Simulation summary

Calculations on Sr(N3)2 (I4/mmm) with r²SCAN yield a net magnetic moment of 0.00 μB/atom.